Calculated properties

| compound | space group | system | theory | remark | result |
|---|---|---|---|---|---|
| Ca2ZrTiO6 | Amm2 | - | r2SCAN+rVV10 | doubtful: it includes the strain energy of another functional's geometry | formation enthalpy -3.48 eV/atom |
| PdTe₂ | No. 164 | P = 6 GPa | GGA-PBEsol | - | DOS within ~0.2 eV of EF 0.445 states/eV per atom; average Fermi velocity 7.358 10⁵ m/s |
| BaSrAl₇Ge | No. 99 | +1% (001) biaxial strain | PET-OMat-S (machine-learned potential) | - | volume 23.2 Å3/atom |
| SnGeSi₂O₈ | No. 35 | - | r²SCAN | - | mh* (harmonic average over directions) 1.400 m_e |